Simulation summary

harmonic transition-state theory on rev-vdW-DF2 run on reaction Pt(CH3)3(Cp)* → Pt(CH2)(CH3)2(Cp)* + H* on Si-terminated PtSi(011) (axes b < a < c) precovered with 2.5 H per nm², periodic surface cell of 1.58 square nanometres (remark: this method missed its lab check on clean surfaces' barriers; any barrier to entering the layer is left out; may be too fast, as any rise to the separated fragments isn't counted) finished: log₁₀ of the reaction probability per gas-surface collision at 300 °C, without blocking by the layer = -7.4
ωB97M-V//ωB97X-D3(BJ) run on gas-phase dissociative electron attachment e⁻ + TiH(vinyl)3 → TiH(vinyl)2 + C2H3⁻ (remark: not checked against measurements; unsure, as CCSD(T) disagrees) finished: thermochemical threshold Eth(0 K) = 1.92 eV
rev-vdW-DF2 run on H_Si defect 3.1 Å beneath the Ni-terminated (100) surface of δ-Ni2Si, b < a < c, H relaxed to the side of the vacancy, includes forming the vacancy (remark: this method missed its lab check on pure metals; the clean slab may be magnetic) finished: E_subst(H_Si) relative to ½ H2(g) and Si(s) = 2.34 eV
ωB97X-D3(BJ) run on reactant complex (RC) of the protolysis Ta(CH3)3Cl2(g) + HI(g) → Ta(CH3)3ClI(g) + HCl(g), spin singlet finished: molar entropy at 298 K and 1 bar referenced to the isolated reactants = -107.9 J/(mol K), overall charge on the first reactant's atoms by Hirshfeld (stockholder) partitioning = -0.04 e
DFT-r2SCAN run on β-Ga2O3 (C2/m), Ca incorporated on the Ga sublattice next to Si incorporated on the Ga sublattice, 0 charge state, on two gallium sites, the first with 6 oxygen neighbors at 1.94–2.07 Å, the second with 4 at 1.84–1.87 Å finished: net Bader charge of one oxygen atom located 0.9 Å from the centre of the defect = -1.51 e, net Bader charge of one oxygen atom located 2.2 Å from the centre of the defect = -1.48 e, net Bader charge of one oxygen atom located 2.4 Å from the centre of the defect = -1.32 e, net Bader charge of one oxygen atom located 2.5 Å from the centre of the defect = -1.32 e, net Bader charge of one gallium atom located 2.7 Å from the centre of the defect = 1.92 e, net Bader charge of one oxygen atom located 2.8 Å from the centre of the defect = -1.50 e
LAK on r²SCAN geometries run on amorphous oxide with a metal composition of In:Ga:Zn = 3:2:1, O atom (bonded to 1 In, 1 Ga and 2 Zn at 1.87 to 2.10 Å), defect-free quenched configuration #8 (remark: such values missed their lab check; a learned potential made the glass) finished: NQCC C_Q for ¹⁷O = 1.26 MHz
r²SCAN+rVV10 run on layered hexagonal (held flat) AlN with Mg on 16.7% of the cation sites and Zr on 16.7% of the cation sites, clamped to the wurtzite phase's (0001) plane at -2% biaxial strain, one quasi-random Al32Mg8Zr8N48 cell (remark: not checked against measurements) finished: film energy relative to the wurtzite-type film = 395.8 meV per formula unit
optB88-vdW//rev-vdW-DF2 run on AlH(CH3)2 on Al3Ta(110) with Al termination and an I precoverage of 5.7 per nm², periodic surface cell of 1.4 square nanometres (remark: the same calculation in rev-vdW-DF2 missed its lab check on clean surfaces; an adsorbed state may be short-lived; it binds differently on the clean surface) finished: change in E_ads with respect to the pristine surface (positive = less strongly bound) = 0.11 eV
optB88-vdW//rev-vdW-DF2 run on the reaction Si2H6* → SiH3SiH2* + H* on Si-terminated NbSi2(10-12) precovered with 5.2 I per nm², 1.53 nm² cell (remark: the same calculation in rev-vdW-DF2 missed its lab check on clean surfaces' barriers; the surface itself rearranges; an adsorbed state may be short-lived; the layer rearranges into a higher form than its reference, and a lower one may exist; no saddle, as the path falls straight to the products) finished: barrier along the proposed path, relative to the adsorbed reactant = 0.11 eV
DFT-PBEsol run on pristine Mo(110) slab, band of the symmetric stretch of H bonded to Mo and Si (mixed with the antisymmetric stretch of H bonded to Mo and Si; 2 modes per cell) at the reacting site before the step Cl* + SiH3* → SiH3Cl (earlier: SiH3Cl dissociates at its bond to Cl), slab model with a cell area of 1.1 nm² (remark: such values missed their lab check in r2SCAN+rVV10) finished: intensity-weighted harmonic frequency ΣI_iω_i/ΣI_i = 1546 1/cm
binary-encounter-Bethe (BEB) theory on Hartree-Fock orbitals with an ωB97M-V threshold run on gaseous InCl2(iPr-amd), name: dichloro(N,N'-diisopropylacetamidinato)indium (remark: not checked against measurements) finished: total electron-impact ionization cross section at 10 eV = 0.289 Å², total electron-impact ionization cross section at 12 eV = 0.762 Å², total electron-impact ionization cross section at 15 eV = 3.44 Å², total electron-impact ionization cross section at 20 eV = 10.4 Å², total electron-impact ionization cross section at 30 eV = 20.8 Å², total electron-impact ionization cross section at 50 eV = 30.1 Å²
DFT-r2SCAN run on 2H-WSe2, N incorporated on the Se sublattice, spin state with total moment 1 μB for defect charge 0 and 0 μB for defect charge -1 (remark: from an extrapolated curve; such barriers missed their lab check, and real ones can be far lower) finished: classical thermal barrier for hole capture from the 1D configuration-coordinate model, starting charge state -1 = 0.80 eV
RPBE-D3//r²SCAN+rVV10 run on acetylacetone (enol) adsorbed on AlN(0001), with three F for every four top Al atoms, coverage 1.00 per nm², intact (remark: not checked against measurements; the slab has an unscreened polarization field; a bond of the surface opens) finished: energy of adsorption, negative when adsorption is favorable = -3.48 eV
r²SCAN+rVV10 run on ZnEt2 adsorbed on fluorinated bixbyite Y2O3(111), with 9.3 F per nm², non-dissociative adsorption, θ = 0.52 nm⁻² (remark: one of several forms of this termination) finished: net Bader charge of the adsorbate = -0.04 e, vacuum-level change caused by the adsorbate = 0.17 eV
DD-RSH-CAM + a hydrogenic model with r²SCAN's band mass run on zinc-blende ZnSe (F-43m), Er on Zn's site (remark: this method missed its lab check; 4f levels left out) finished: (+/0) charge transition level above the VBM = 3.06 eV, (+/0) charge transition level below the CBM = 0.02 eV
rev-vdW-DF2 run on Ir(cod)Cp adsorbed on Ir(111) precovered with 5.6 NH per nm², 1.61 nm² cell, cod: 1,5-cyclooctadiene (remark: this method missed its lab check on clean surfaces; the layer has a lower arrangement that the search missed; the search may have missed a lower arrangement of the layer) finished: formation energy (against Ir(cod)Cp(g)) = -1.03 eV